First-principles data

1. PbBiBS₄ in P2₁: r2SCAN shifted to the HSE06 gap+SOC refractive index at 589 nm normal to the ab plane 3.02, real part of the refractive index for E ∥ a at 589 nm 3.22, RI at 589 nm (along b) 3.66